Ba₂PdGeO₆ (space group Fm3̄m, cubic) by r²SCAN+rVV10 -> shear modulus 98 GPa, Young's modulus 245 GPa
SnSi₉ (space group P2/c, monoclinic) by r²SCAN+rVV10 -> shear modulus 62 GPa, Young's modulus 151 GPa
WMoO6 (space group Pmn21) by r²SCAN+rVV10 -> shear modulus 55 GPa, Young's modulus 130 GPa
HoPd₂Si (space group Pnma, orthorhombic) by r2SCAN meta-GGA -> shear modulus 54 GPa, Young's modulus 142 GPa
BiPtTe (space group P3m1) by r2SCAN meta-GGA -> shear modulus 15 GPa, Young's modulus 41 GPa
Ba₈V₇O₂₂ (space group C2/m, monoclinic) by r²SCAN+U -> shear modulus 45 GPa, Young's modulus 116 GPa
TiRu3Ga3 (space group Cmcm) by r2SCAN meta-GGA -> shear modulus 102 GPa, Young's modulus 262 GPa
ThCoC₂ (space group Amm2, orthorhombic) by r2SCAN meta-GGA -> shear modulus 98 GPa, Young's modulus 252 GPa
AcW₄Mo₂N₉ (space group Cmcm, orthorhombic) by r2SCAN meta-GGA -> shear modulus 107 GPa, Young's modulus 277 GPa
TaNi₅Be₂ (space group P4/nmm, tetragonal) by r2SCAN meta-GGA -> shear modulus 118 GPa, Young's modulus 301 GPa
Pb8Bi9Te9 (space group Imm2) by r²SCAN+rVV10 -> shear modulus 18 GPa, Young's modulus 47 GPa
Ga₄SbAsP₂ (space group Pmn2₁, orthorhombic) by r²SCAN+rVV10 -> shear modulus 48 GPa, Young's modulus 118 GPa
Mg₇SnTe₈ (space group F4̄3m, cubic) by r2SCAN meta-GGA -> shear modulus 6 GPa, Young's modulus 16 GPa
La23PdO24(O2)12 (space group Pm) by r2SCAN meta-GGA -> shear modulus 48 GPa, Young's modulus 126 GPa
Pt₂Te₃ (space group R3̄, rhombohedral) by r2SCAN meta-GGA -> shear modulus 21 GPa, Young's modulus 55 GPa
Mo9Pd2Pt (space group C2/m) by DFT (PBEsol) -> shear modulus 104 GPa, Young's modulus 277 GPa